compound; space group; system; functional; result
ScSrTe4Y; P2/m, monoclinic; (001) plane strained biaxially by +2.4%; GW (G₀W₀@r²SCAN); theoretical minimum direct energy gap 1.874 eV
ordered Cs0.5Na0.5YSe2; P-6m2, hexagonal; -; r2SCAN; theoretical minimum direct energy gap 2.922 eV
AlBP2; Pmn21, orthorhombic; -; PBE0; theoretical minimum direct energy gap 2.177 eV
Au2S; Pn-3m, cubic; -0.8% strain applied along the [111] axis; HSE06; "theoretical minimum direct energy gap 2.999 eV; total energy per atom referenced to zero strain 0.121 meV/atom; stress along the uniaxial loading direction (positive for tension) -0.186 GPa"